Simulation summary

Calculations on Ni₈InSn₂ (No. 71) with LDA yield a mean density of states in a window of roughly ±0.4 eV centred on E_F of 0.952 states/eV per atom.